{"formula": "4H-SiC", "sg": "P63mc", "case": "Ge on C's site, 4H polytype, hexagonal (h) C site, charge +2, 2 unpaired electrons, no free-carrier scattering, 1e20 defects/cm³", "xc": "PBEsol (partly with r²SCAN force constants) + T-matrix and Boltzmann transport", "remark": "the same calculation in r2SCAN missed its lab check on dopants that give free carriers; leaves out scattering by the defect's spin or reorientation; rough, as its electronic state depends on the k-points; the force constants are rough; sensitive to a small gap between the defect's levels", "mode-averaged phonon scattering rate at 2 THz due solely to defect-induced mass disorder [ns⁻¹]": 0.45, "mode-averaged phonon scattering rate at 3 THz due solely to defect-induced mass disorder [ns⁻¹]": 2.9, "mode-averaged phonon scattering rate at 4 THz due solely to defect-induced mass disorder [ns⁻¹]": 14, "mode-averaged phonon scattering rate at 6 THz due solely to defect-induced mass disorder [ns⁻¹]": 220, "mode-averaged phonon scattering rate at 8 THz due solely to defect-induced mass disorder [ns⁻¹]": 88, "mode-averaged phonon scattering rate at 12 THz due solely to defect-induced mass disorder [ns⁻¹]": 65}
{"formula": "corundum-type gallium(III) oxide", "case": "Al-on-Ga substitution, charge state 0, 1×10²⁰ defects per cm³", "xc": "HSE06 (partly with r²SCAN force constants) + T-matrix and Boltzmann transport", "remark": "the same calculation in r2SCAN missed its lab check", "mode-averaged phonon scattering rate at 1.5 THz due solely to defect-induced mass disorder [ns⁻¹]": 0.089, "mode-averaged phonon scattering rate at 2 THz due solely to defect-induced mass disorder [ns⁻¹]": 0.29, "mode-averaged phonon scattering rate at 3 THz due solely to defect-induced mass disorder [ns⁻¹]": 1.6, "mode-averaged phonon scattering rate at 4 THz due solely to defect-induced mass disorder [ns⁻¹]": 8.1, "mode-averaged phonon scattering rate at 6 THz due solely to defect-induced mass disorder [ns⁻¹]": 33, "mode-averaged phonon scattering rate at 8 THz due solely to defect-induced mass disorder [ns⁻¹]": 43}